DFT results

Calculations on Al3Nb [I4/mmm] (stoichiometric crystal, D022 structure) with r2SCAN + transition-state theory with r2SCAN vibrations (remark: this method missed its lab check on diffusion in compounds; leaves out a mechanism that could be faster; uses lower magnetic states in which it wasn't relaxed; a lower path may exist) yield an E$_a$ of Nb net-transport diffusivity (not tracer) at 300 °C, ∥ c of 5.26 eV, a base-10 logarithm of the net-transport diffusion coefficient of niobium along [001], as distinct from its tracer value, in cm²/s at 100 °C of -70.8, a base-10 logarithm of the net-transport diffusion coefficient of niobium along [001], as distinct from its tracer value, in cm²/s at 300 °C of -46.0, a base-10 logarithm of the net-transport diffusion coefficient of niobium along [001], as distinct from its tracer value, in cm²/s at 400 °C of -39.2, a c-axis diffusion prefactor D$_0$ for net mass transport of Nb (non-tracer) of 2 cm²/s and an activation volume for net-transport (non-tracer) diffusion of Nb along the c axis of 1.65 atomic volumes.

Calculations on NbSi$_2$ [P6$_2$22] (ideal stoichiometry) with PBEsol + transition-state theory with r2SCAN vibrations (remark: the same calculation in r2SCAN missed its lab check on diffusion in compounds; a lower path may exist) yield an E$_a$ of Nb net-transport diffusivity (not tracer) at 300 °C, ∥ c of 6.05 eV, a base-10 logarithm of the net-transport diffusion coefficient of niobium along [001], as distinct from its tracer value, in cm²/s at 100 °C of -81.5, a base-10 logarithm of the net-transport diffusion coefficient of niobium along [001], as distinct from its tracer value, in cm²/s at 300 °C of -53.0 and a base-10 logarithm of the net-transport diffusion coefficient of niobium along [001], as distinct from its tracer value, in cm²/s at 400 °C of -45.1.